{"compound": "isolated slab with 8 metal-atom layers built from bulk ferroelectric Pca21 ZrO2 in the (101) orientation", "system": "in-plane lattice biaxially strained by -3%, c is the polar axis, negative face decorated with H⁺ and positive face with OH⁻, each at 1 per 35 Å²", "method": "r²SCAN+rVV10", "remark": "not checked against measurements", "cation interlayer distance d_7,8, counted from the positive polar face [Å]": 1.721}